DFT results

gaseous toluene, C atom (bonded to 3 H and C), isolated molecule; PBEsol ΔSCF on r2SCAN+rVV10 geometries; C 1s XPS binding energy on the vacuum scale with single-line experimental calibration 290.68 eV; ΔBE(C 1s) vs. gas-phase CH₄ (reference C bonded to 4 H) -0.16 eV
clean Co(0001), MoCl5 adsorbed, 0.84 nm² cell; rev-vdW-DF2//r2SCAN+rVV10 (remark: this method missed its lab check on desorption; the adsorbed molecule has a nearly broken bond); molecular adsorption energy (negative if bound) -3.93 eV
C (space group Fd-3m), Y on C's site, in its lowest form at each charge; r²SCAN (remark: the spin is unsure); ε(1+/0) − Ev 0.70 eV; pressure dependence of the (+1/0) level above EV, d(ET − EV)/dP 1 meV/GPa; rate of change with pressure of EC − ET for the (+1/0) level 4 meV/GPa
heavily lutetium-doped ZnO (P63mc, 6.25% of the zinc replaced, 2.6×10²¹ dopant atoms/cm³), periodic array of neutral dopants, at the undoped r2SCAN lattice, no spin-orbit coupling; r²SCAN (remark: not checked against measurements); EV(doped) − EV(undoped) with the host cores aligned -0.009 eV; unfolded weight at the valence band edge Ev 77 %; lutetium character of the valence band edge 0.2 %; doping-induced conduction band edge shift (aligned at the host cores) -0.024 eV; conduction-band-edge spectral weight after doping 98 %; CBM weight on Lu 4.1 %
gas-phase reaction Nb(CF3)Cl4 → NbCl4 + CF3; a collision-limit estimate on PBE0-D3(BJ) (remark: not checked against measurements); upper-limit estimate of log10(k∞ / s⁻¹) at T = 200 °C 5.1; upper-limit estimate of log10(k∞ / s⁻¹) at T = 300 °C 7.5; upper-limit estimate of log10(k∞ / s⁻¹) at T = 400 °C 9.1
amorphous SiO₂ with 4.1 OH per 100 Å² of surface, reaction O-H* + Ru(acac)2(CO)2 → O-Ru(acac)(CO)2* + Hacac (Ru(acac)2(CO)2 = bis(acetylacetonato)dicarbonylruthenium) at a full inhibitor layer of acetic acid (bound by AcOH + OH* → C2H3O2* + H2O; 3.4 per nm²), 1.45 nm² cell, gas at 10 Pa; transition-state theory on HSE06-D3(BJ)//r2SCAN+rVV10 (remark: not checked against measurements; crowded by its periodic images; from a constrained structure, not a true saddle; one patch of a glass that a learned potential made; other bonds change too; the slab has a lower form; with estimated vibrations); base-10 logarithm of the unimolecular rate constant from the adsorbed state in s⁻¹ at 250 °C -12.2
alpha-Al2O3 (space group R-3c), Si on Al's site next to interstitial H, charge -1, spin 1/2, about C3 symmetry, nucleus: Al with 6 O at 1.78 to 1.99 Å, 3.94 Å from the atom with the most spin, mean of 3 alike; DD-PBE0 on HSE06 geometries (remark: the isotropic part lacks core polarization); ²⁷Al Fermi contact coupling A_iso 4.71 MHz; b(²⁷Al) = (A∥ − A_iso)/2 0.49 MHz
low-density non-crystalline InGaZnO₄ (mass density 4.75 g/cm³), In atom (bonded to 4 O and 1 H; to 5 O without the defect; 1.81 Å from the defect) at interstitial H (charge -1; as H on metal; nearest metals Zn at 1.7 Å, In at 1.8 Å, Zn at 2.9 Å, In at 3.2 Å and Ga at 3.3 Å); LAK on r2SCAN geometries (remark: such values missed their lab check, which had only other elements; a learned potential made the glass; usually not the lowest form at this charge); ¹¹⁵In quadrupole coupling C_Q (eQV_zz/h) 233 MHz